Simulation summary

- B₂Zr (P6/mmm), lattice parameters set to TaB₂ values: LDA density of states within about 0.2 eV of the Fermi energy 0.099 states/eV per atom
- Os (P63/mmc): LDA density of states within about 0.2 eV of the Fermi energy 0.576 states/eV per atom, mean carrier speed at the Fermi energy 8.202 10⁵ m/s